First-principles data

We ran PBEsol on Si: silicon with 3 Si added, in charge state +2, structure cb96c0 and found that its energy from the start is 1.50 eV.